According to r2SCAN with HSE06 band edges, a fluorine atom occupying an oxygen lattice site in cubic La2O3 in #206 (remark: a further charge may be stable; this method missed its lab check) has a maximum stable charge state of 1 e and a lowest thermodynamically stable charge state of 0.00 e.

At the DD-RSH-CAM level, platinum in an interstitial position in rhombohedral YOF in #166 (remark: a further charge may be stable; a lower state may be missing; this method missed its lab check) shows a maximum stable charge state of 4 e and a lowest thermodynamically stable charge state of 0.00 e.

At the HSE06 level, a silicon atom occupying a gallium lattice site in ordered Ga0.875Al0.125As in #216 (an ordered alloy, on the 4a site with 4 As neighbours at a mean 2.46 Å) (remark: this method missed its lab check) shows a maximum stable charge state of 1 e and a lowest thermodynamically stable charge state of 0.00 e.

At the HSE06 level, arsenic in an interstitial position in zircon-type HfSiO4 (remark: a lower state may be missing; a further charge may be stable; this method missed its lab check) shows a maximum stable charge state of 5 e.

According to r2SCAN+rVV10 with HSE06 band edges, Ni on Bi's site in rhombohedral Bi2Te3 in R-3m (remark: a charge may not be stable; this method missed its lab check) has a maximum stable charge state of 1 e.

According to HSE06, cobalt in an interstitial position in ordered In0.25Al0.75P in #215 (an ordered alloy) (remark: a lower state may be missing; this method missed its lab check) has a maximum stable charge state of 2 e and a lowest thermodynamically stable charge state of 0.00 e.

According to r2SCAN with HSE06 band edges, a chromium atom occupying an aluminum lattice site in ordered Ga0.25Al0.75P in #215 (an ordered alloy) (remark: this method missed its lab check) has a maximum stable charge state of 1 e.

At the r2SCAN+rVV10 with HSE06 band edges level, cobalt in an interstitial position in zinc-blende InAs (remark: a lower state may be missing; a charge may not be stable; a further charge may be stable; this method missed its lab check) shows a maximum stable charge state of 2 e.

According to HSE06, manganese in an interstitial position in ordered Mg0.5Zn0.5Se in #115 (an ordered alloy) (remark: a lower state may be missing; a further charge may be stable; this method missed its lab check) has a maximum stable charge state of 2 e and a lowest thermodynamically stable charge state of 0.00 e.

According to r2SCAN with HSE06 band edges, Pb on Li's site in ferroelectric LiTaO3 in R3c (remark: a further charge may be stable) has a maximum stable charge state of 3 e and a lowest thermodynamically stable charge state of 1 e.

According to HSE06, a selenium atom occupying an oxygen lattice site in alpha-MoO3 (on the 4c site with 1 Mo neighbours at a mean 1.67 Å) (remark: a lower state may be missing; a further charge may be stable) has a maximum stable charge state of 6 e and a lowest thermodynamically stable charge state of 0.00 e.

At the r2SCAN with HSE06 band edges level, Ge on Ti's site in anatase TiO2 in I41/amd (remark: a further charge may be stable) shows a maximum stable charge state of 1 e.

At the HSE06 level, B on Se's site in rhombohedral Bi2Se3 in R-3m (on the 3a site with 6 Bi neighbours at a mean 3.07 Å) (remark: a further charge may be stable; this method missed its lab check) shows a maximum stable charge state of 5 e.

According to DD-RSH-CAM, Bi on Sc's site in cubic Sc2O3 in Ia-3 (on the 8a site with 6 O neighbours at a mean 2.12 Å) (remark: a further charge may be stable) has a maximum stable charge state of 2 e and a lowest thermodynamically stable charge state of -2 e.

According to HSE06, a cadmium atom occupying a germanium lattice site in argutite (GeO2) (remark: a further charge may be stable) has a maximum stable charge state of 0.00 e and a lowest thermodynamically stable charge state of -2 e.

According to r2SCAN with HSE06 band edges, an iridium atom occupying a magnesium lattice site in ordered Mg0.125Zn0.875Se in #216 (an ordered alloy) has a maximum stable charge state of 2 e and a lowest thermodynamically stable charge state of -1 e.

At the r2SCAN+rVV10 with HSE06 band edges level, Bi on Te's site in Mg3CdTe4 in P-43m (an ordered alloy) (remark: a charge may not be stable; this method missed its lab check) shows a maximum stable charge state of 3 e.

At the HSE06 level, nickel in an interstitial position in bixbyite Y2O3 (remark: a lower state may be missing; a charge may not be stable; the carriers may be the host's own; this method missed its lab check) shows a maximum stable charge state of 3 e and a lowest thermodynamically stable charge state of -2 e.

At the HSE06 level, a silicon atom occupying a magnesium lattice site in normal spinel MgAl2O4 (remark: a further charge may be stable) shows a maximum stable charge state of 2 e and a lowest thermodynamically stable charge state of 0.00 e.

At the HSE06 level, ruthenium in an interstitial position in cubic ZnS (remark: a lower state may be missing; this method missed its lab check) shows a maximum stable charge state of 2 e.

According to DD-RSH-CAM, a tin atom occupying an aluminum lattice site in luzonite Ga0.75Al0.25As (an ordered alloy) (remark: this method missed its lab check) has a maximum stable charge state of 1 e and a lowest thermodynamically stable charge state of 0.00 e.

At the HSE06 level, lithium in an interstitial position in ordered InAs0.25P0.75 in #215 (an ordered alloy) (remark: a lower state may be missing; this method missed its lab check) shows a maximum stable charge state of 1 e and a lowest thermodynamically stable charge state of 0.00 e.

According to HSE06, gold in an interstitial position in ordered Hf0.5Zr0.5O2 in #4 (an ordered alloy) (remark: a lower state may be missing; the carriers may be the host's own; a charge may not be stable; a further charge may be stable; this method missed its lab check) has a maximum stable charge state of 4 e.

According to r2SCAN+rVV10 with HSE06 band edges, a calcium atom occupying an antimony lattice site in BiSbTe3 in #10 (an ordered alloy) (remark: this method missed its lab check) has a maximum stable charge state of 0.00 e and a lowest thermodynamically stable charge state of -1 e.